Computed values

According to r2SCAN, ordered ScIn0.75Ga0.25O3 [P-1, no. 2] (remark: without LO-TO splitting) has a highest optical phonon frequency at Γ of 673 cm⁻¹.
At the PBEsol level, ordered Ga0.2Al0.8P0.2As0.8 [Imm2, no. 44] (pressurized to 3 GPa) (remark: without LO-TO splitting) shows a highest optical phonon frequency at Γ of 445 cm⁻¹.